{"formula": "Ga3 In1 Se3 Te1", "sg": "No. 8", "case": "2D sheet, 1 layer", "xc": "HSE06+D3", "calculated band gap [eV]": 1.89}
{"formula": "Ag1 Al1 Ni1 Ti3", "sg": "No. 139", "xc": "r2SCAN+rVV10", "formation energy [eV/atom]": -0.17}
{"formula": "Mg2C3", "sg": "Pnnm", "case": "(100) surface, 15.8 Å film", "xc": "HSE12s", "electron affinity [eV]": 3.11}
{"formula": "Ir2 Pt1", "case": "(010) surface slab, about 12 Å thick, with Rh for the outermost Ir", "xc": "vdW-DF-cx", "density of states within about 0.2 eV of the Fermi level [states/eV per atom]": 1.192}
{"formula": "K2CdSn", "sg": "Cmcm", "case": "neutral Cd vacancy, 32-atom cell, from the pure elements", "xc": "r2SCAN meta-GGA", "formation energy [eV]": 1.44}
{"formula": "Li2AgBiCl6", "sg": "R3", "xc": "vdW-DF-cx", "calculated widest gap near the Fermi level [eV]": 3.007, "calculated gap between filled and empty levels [eV]": 3.007}
{"formula": "karrooite (MgTi2O5)", "sg": "No. 63", "case": "Cu_Ti, 8.33% Cu", "xc": "PBEsol+DMFT", "largest lasting moment of a d shell in the paramagnet [μB]": 0.483, "largest instantaneous moment of a d shell [μB]": 1.005}
{"formula": "TlCdSbCl6", "sg": "P312", "case": "(11-20) surface, 13.7 Å film", "xc": "TASK", "electron affinity [eV]": 2.70}